Computed values

Within r²SCAN ΔSCF, a Zn atom (neighbours O at 1.97, 1.97, 1.97 and 1.99 Å; nearest metal Ga at 2.95 Å; 2.4 Å from the defect) at interstitial H (charge +1; as a hydroxyl; nearest metals Ga at 2.3 Å, Zn at 2.4 Å, Zn at 2.6 Å, In at 2.8 Å and In at 2.8 Å) in amorphous InGaZnO4 (remark: not checked against measurements; a learned potential made the glass; includes a lasting rearrangement of the glass; without the cell's charged background, about 0.2 eV higher per unit of positive charge) is found to have a core-level Zn 2p binding-energy shift (relative to its element's mean in the defect-free film) of -0.32 eV.
Within rev-vdW-DF2//r²SCAN+rVV10, MoO2Cl2 adsorbed on a full inhibitor layer of aniline (bound by aniline → C6H6N* + ½ H2; 1.9 per nm²), less one molecule per cell, on bare Ru(0001) surface (supercell area of 1.57 nm²) (remark: not checked against measurements) is found to have a molecular adsorption energy (negative if bound) of -2.61 eV.
Within scalar-relativistic r²SCAN, an isolated S⁰–S⁰ atom pair (lowest electronic state found, unrestricted calculation) is found to have an expectation value of S² (1.6 Å apart) of 2.01 and an expectation value of S² (1.8 Å apart) of 2.01.
The reaction Hhfac → C5HO2F6* + H* (Hhfac = hexafluoroacetylacetone (enol)) on amorphous Si₃N₄ with 4.3×10¹⁴ cm⁻² NH₂ and 4.3×10¹⁴ cm⁻² NH (supercell area of 1.16 nm²) was studied in optB88-vdW//r²SCAN+rVV10 (remark: not checked against measurements; its edge-sharing tetrahedra may be unusually reactive; one patch of a glass that a learned potential made; the slab has a lower form), where its reaction energy (from the separated reactants to the adsorbed products) equals -1.55 eV.